Computed values

| Formula | System | Method | Remark | Result |
|---|---|---|---|---|
| bare (110) face of tungsten | triethylaluminium adsorbed on a full inhibitor layer of butanethiol (bound by BuSH → C4H9S* + ½ H2; 6.1 per nm²), 1.48 nm² cell | rev-vdW-DF2//r2SCAN+rVV10 | not checked against measurements | molecular adsorption energy (negative if bound) -0.47 eV |
| bare (0001) face of ruthenium | reaction Ru(acac)3 → C15H20O6Ru* + H* (by C-H scission; Ru(acac)3 = tris(acetylacetonato)ruthenium) at a full inhibitor layer of butanethiol (bound by BuSH → C4H9S* + ½ H2; 5.7 per nm²), less one molecule per cell,, 1.57 nm² cell | r2SCAN+rVV10 | - | reacting C-H distance at the transition state 1.80 Å; reacting H-Ru distance at the transition state 1.82 Å; reacting C-Ru distance at the transition state 3.43 Å |
| chlorinated m-HfO2(-111) (2.3 terminal Cl/nm², 6.9 bridging Cl/nm²) | Mo(CO)6 adsorbed, 1.31 nm² cell | transition-state theory on r2SCAN+rVV10 | not checked against measurements; includes the strain of a crowded layer | log10 of the rate constant of molecular desorption in s⁻¹ (150 °C) 12.3 |
| OH-terminated α-cristobalite SiO2(101) (single silanols, 4.9 OH/nm²) | MoCl5 adsorbed on a full inhibitor layer of (dimethylamino)trimethylsilane (bound by SiMe3(NMe2) + H* → SiC3H9* + C2H7N; 2.5 per nm²), 1.63 nm² cell, gas at 10 Pa | transition-state theory on optB88-vdW//r2SCAN+rVV10 | not checked against measurements; with estimated vibrations | log10 of the equilibrium fractional coverage by the intact molecule, ignoring reactions (400 °C) -8.9 |
| bare Cu(111) | reaction [C4H9S]* + TiI4 → I* + [C4H9S]TiI3 at a full inhibitor layer of butanethiol (bound by BuSH → C4H9S* + ½ H2; 6.1 per nm²), 1.48 nm² cell, gas at 10 Pa | transition-state theory on optB88-vdW//r2SCAN+rVV10 | not checked against measurements; a higher saddle may lie on the way; an inhibitor lifts off the surface, over an unknown barrier; from a constrained structure, not a true saddle; includes a rearrangement of the surface; the top may be a constrained point on the way into the layer; with estimated vibrations | Arrhenius activation energy of the reaction from the adsorbed state (400 °C) 2.14 eV; log10 of the rate constant of the reaction from the adsorbed state in s⁻¹ (400 °C) -2.9; log10 of the reverse rate constant in s⁻¹ (400 °C) -1.2; log10 of the reaction probability per collision (400 °C) -15.7 |
| bare TiN(100) | reaction ZrCp(NMe2)3 → Zr(C5H5)(NMe2)2* + NMe2* (ZrCp(NMe2)3 = (cyclopentadienyl)tris(dimethylamido)zirconium) at a full inhibitor layer of aniline (bound by aniline → C6H6N* + ½ H2; 4.5 per nm²), 1.78 nm² cell, gas at 10 Pa | transition-state theory on r2SCAN+rVV10 | not checked against measurements; from a constrained structure, not a true saddle; the inhibitors move aside, over an unknown barrier; with estimated vibrations | log10 of the reaction probability per collision (250 °C) -52.2 |